Formula & Space group & System & Theory & Remark & Result \\
\hline
CoAu & R-3m, no. 166 & on the lattice of AgAu & PBE & - & density of states within about 0.2 eV of the Fermi level 1.218 states/eV per atom; mean Fermi velocity 3.174 10⁵ m/s; spin polarisation near the Fermi level -74.65 %; largest spin moment on one atom 1.999 μB \\
PbSrTi2O6 & P4/mmm, no. 123 & - & PBE & doubtful & mean electron effective mass 0.65 m_e \\
TiVO4 & - & 2D form, +0.75% uniaxial strain in its plane, at right angles to a shortest lattice vector & PBEsol & - & transverse strain in the plane -0.129 % \\
ordered Zr0.2Ti0.8N & I4/m, no. 87 & +2.4% uniaxial strain along [100] & AM05 & - & density of states within about 0.2 eV of the Fermi level 0.418 states/eV per atom; energy relative to the unstrained cell 8.534 meV/atom; uniaxial stress, positive in tension 11.21 GPa \\
Mg3Se2Te & P3m1, no. 156 & +1.5% biaxial strain in the (0001) plane & PET-OMat-S (machine-learned potential) & - & energy relative to the unstrained cell 2.691 meV/atom; mean in-plane stress, positive in tension 0.965 GPa \\
TaMo3S8 & Imm2, no. 44 & -2.25% biaxial strain in the (010) plane & GFN1-xTB (tight binding) & doubtful: it relaxed to a cell whose proportions differ from the given one's by over 8% & density of states within about 0.4 eV of the Fermi level 0.327 states/eV per atom; energy relative to the unstrained cell 10.82 meV/atom; mean in-plane stress, positive in tension -4.736 GPa \\
CdV2P2O10 & Fdd2, no. 43 & - & r2SCAN & - & largest spin moment on one atom 1.080 μB \\
L21 Ni2MnIn & - & -2.4% biaxial strain in the (001) plane, other dimensions held & PET-OMat-S (machine-learned potential) & - & energy relative to the unstrained cell 14.17 meV/atom; mean in-plane stress, positive in tension -7.265 GPa \\
WSeTe & - & 2D form, +1.5% biaxial strain in its plane & PBE & without LO-TO splitting & highest zone-center phonon frequency 269 cm-1 \\
WMoP3Bi & Cm & - & PET-MAD-S 1.6 (machine-learned potential) & without LO-TO splitting & highest zone-center phonon frequency 430 cm-1 \\
Sr2HfNbO6 & P4/mmm, no. 123 & - & SevenNet-l3i5 (machine-learned potential) & without LO-TO splitting & highest zone-center phonon frequency 748 cm-1 \\
ordered PtGe0.5Si0.5 & Pmm2, no. 25 & - & PBE & - & formation energy -0.37 eV/atom \\